reaction Ir(cod)(Cp)* → Ir(Cp)* + cod* on Ir(211) precovered with 7.7 O per nm², 1.82 nm² cell, cod: 1,5-cyclooctadiene | rev-vdW-DF2 (remark: this method missed its lab check on clean surfaces' barriers; any barrier to entering the layer is left out) | TS energy vs. gas-phase reactant: -0.24 eV
the reaction CH3OH* → CH2OH* + H* on Ru(0001) precovered with 1.3 (Cp) per nm², 1.59 nm² cell | optB88-vdW//rev-vdW-DF2 (remark: the same calculation in rev-vdW-DF2 missed its lab check on clean surfaces' barriers; any barrier to entering the layer is left out) | TS energy vs. gas-phase reactant: 0.09 eV
reaction Mo((CH3)3CN)2Cl2* → Mo((CH3)3CN)2Cl* + Cl* on Mo(110) precovered with 3.4 C2H5 per nm², 1.75 nm² cell | r2SCAN+rVV10//rev-vdW-DF2 (remark: the same calculation in rev-vdW-DF2 missed its lab check on clean surfaces' barriers; the saddle has no imaginary mode on a rigid slab) | TS energy vs. gas-phase reactant: -4.45 eV
decomposition of Si3H8* into SiH3SiHSiH3* and H* over Si-terminated C54 TiSi2(111) with N(CH3)2 preadsorbed at 3.7 × 10¹⁴ cm⁻², 1.36 nm² cell | RPBE//rev-vdW-DF2 (remark: the layer rearranges into a higher form than its reference, and a lower one may exist; any barrier to entering the layer is left out) | TS energy vs. gas-phase reactant: 1.80 eV